DFT results

Q: What does HSE06 ΔSCF on r2SCAN+rVV10 geometries give for an N atom (in Cl3H3MoN2; bonded to H, N and Mo) of the adsorbed product of the step N-MoCl4* + N2H4 → N-MoCl3(NHNH2)* + HCl (earlier: MoCl5 binds at N-H and loses Cl as HCl) on β-Si3N4(0001) with 6.0 NH2 and 6.0 NH per nm² (coverage 0.67 per nm²) (remark: not checked against measurements; the product may have lower forms)?
A: The core-level N 1s binding-energy shift (relative to N bonded to 2 H and N in gaseous N2H4) is -3.80 eV.

Task: estimate the r2SCAN result for AlNi (space group Pm-3m) (under [110] uniaxial tensile stress).
Answer: Young's modulus (at small strain) 223 GPa